First-principles data

| compound | space group | functional | remark | result |
|---|---|---|---|---|
| SrCaAgZn | F-43m | DFT-r2SCAN | - | g(EF) 0.80 per eV per atom |
| LaIrPH | P4/nmm | DFT-r2SCAN | - | bare plasma frequency ωpl 1.96 eV; rms electron group velocity at EF 3.45 ×10⁵ m/s; ρλ 47.4 ×10⁻¹⁶ Ω m²; minimum plasma energy ħω_p 1.67 eV; highest plasma frequency ωp in any direction 2.09 eV; ρλ along the most favorable axis 40.4 ×10⁻¹⁶ Ω m² |
| ScNi3P2 | C2/m | DFT-r2SCAN | metallic, and in good metals electrons carry most of the heat | K/G 2.16; compressional wave velocity 6.85 km s⁻¹; vt 3.66 km s⁻¹; Debye-averaged speed of sound 4.09 km s⁻¹; θD 525 K; amorphous limit of the lattice thermal conductivity 1.5 W m⁻¹ K⁻¹ |
| La2PdGa7 | P-4m2 | DFT-r2SCAN | - | bare plasma frequency ωpl 3.48 eV; rms electron group velocity at EF 5.11 ×10⁵ m/s; ρλ 22.3 ×10⁻¹⁶ Ω m²; minimum plasma energy ħω_p 2.49 eV; highest plasma frequency ωp in any direction 3.88 eV; ρλ along the most favorable axis 18.2 ×10⁻¹⁶ Ω m² |
| NbVF6 | Fm-3m | r²SCAN+U | - | ⟨V_Bader⟩(Nb) 10.6 Å^3; ⟨V_Bader⟩(V) 10.0 Å^3; ⟨V_Bader⟩(F) 16.0 Å^3 |
| GeV4Te4S4 | F-43m | DFT-r2SCAN | - | average net Bader charge per Ge atom 0.41 e; average net Bader charge per V atom 1.36 e; average net Bader charge per Te atom -0.49 e; average net Bader charge per S atom -0.98 e |
| NaGdTiO4 | Pbcm | DFT-r2SCAN | - | formation energy relative to the convex hull 13 meV/atom; atomization energy per atom 6.24 eV per atom; crystal density 5.49 g/cm3 |
| C10H12IN3O | P-1 | r²SCAN+rVV10 | - | N 2p electron count per atom (filled states) 3.4; normalized first moment of the occupied N 2p projected density of states about the VBM -5.62 eV; I 5p electron count per atom (filled states) 5.7; normalized first moment of the occupied I 5p projected density of states about the VBM -0.29 eV |
| Ca4Au3Al | Pmm2 | DFT-r2SCAN | - | Au–Al nearest-neighbor distance 2.65 Å; shortest Au–Au bond length 2.87 Å; Ca–Au nearest-neighbor distance 3.04 Å |
| V4CrRu | Cmmm | DFT-r2SCAN | - | bare plasma frequency ωpl 5.36 eV; rms electron group velocity at EF 5.68 ×10⁵ m/s; ρλ 10.2 ×10⁻¹⁶ Ω m²; minimum plasma energy ħω_p 4.84 eV; highest plasma frequency ωp in any direction 5.82 eV; ρλ along the most favorable axis 8.86 ×10⁻¹⁶ Ω m² |
| CeAsO3 | P21/c | DFT-HSE06 | - | max abs(m) in Ce atomic spheres 0.95 μ_B |
| CaAu11Ga | C2/m | DFT-r2SCAN | - | reflectance at 450 nm 49 %; reflectance at 550 nm 65 %; reflectance at 633 nm 72 %; reflectance at 650 nm 72 % |
| RbIn2Sn2Cl7 | Imm2 | r²SCAN+rVV10 | - | VB1–VB2 splitting 0.22 eV |
| RbHgPdBr5 | C2/c | r²SCAN+rVV10 | - | ⟨V_Bader⟩(Rb) 28.8 Å^3; ⟨V_Bader⟩(Hg) 26.4 Å^3; ⟨V_Bader⟩(Pd) 19.0 Å^3; ⟨V_Bader⟩(Br) 36.7 Å^3 |
| LaRhSi | P4/nmm | DFT-r2SCAN | - | dip position in the reflection spectrum 560 nm; reflectance at the dip 44 % |
| C26H22Ag2F14O4S2 | P-1 | r²SCAN+rVV10 | - | O 2p electron count per atom (filled states) 4.7; normalized first moment of the occupied O 2p projected density of states about the VBM -4.12 eV; S 3p electron count per atom (filled states) 4.0; normalized first moment of the occupied S 3p projected density of states about the VBM -3.73 eV; F 2p electron count per atom (filled states) 5.0; normalized first moment of the occupied F 2p projected density of states about the VBM -6.89 eV |